DFT results

| compound | space group | system | functional | remark | theoretical band gap [eV] | expt. |
|---|---|---|---|---|---|---|
| HgPdO2 | Pmna | - | GGA-PBE | doubtful: the gap is so narrow that the bands may be crossed or inverted | 0.10 | - |
| antifluorite disodium selenide | Fm-3m | +2% axial strain in the [001] direction | HSE06@PBE | - | 2.80 | - |
| InAlPAs | P3m1 | -2.4% (0001) biaxial strain, out-of-plane dimension fixed | PBE+D2 | - | 0.70 | - |
| GeSi2O6 | C2 | +0.75% uniaxial strain along [001] | GGA-PBEsol | - | 4.52 | - |
| Bi2In2As3Br3 | - | sheet | HSE06@PBE | - | 0.93 | - |
| In2PAs | P-4m2 | under 4 GPa pressure | HSE | - | 0.83 | - |
| NaHSO4 | P21/c | - | HSE06@PBE | - | 7.79 | - |
| zirconium boride (ZrB2) | P6/mmm | constrained to the TaB2 lattice | GGA-PBE | - | 0.00 | - |
| In2Ga3YN6 | P3m1 | biaxial ε∥ = -1.5%, (0001) plane | HSE06@PBE | - | 1.62 | - |
| Hf3ZrTiN5 | Imm2 | +6.75% shear strain between [010] and [100] | r²SCAN | - | 0.00 | - |
| Mg3Ag2Se4 | P-43m | - | HSE06@PBE | - | 1.79 | - |
| Ga3AlN4 | P-43m | +2% (001) biaxial strain, out-of-plane dimension fixed | PBE0@PBE | - | 3.92 | Al0.25Ga0.75N (alloy): optical gap 4.2 eV (film, nanostructure, 10 K, approximate absorption edge, waveguide layer in GaN quantum dot heterostructure, photoluminescence excitation) |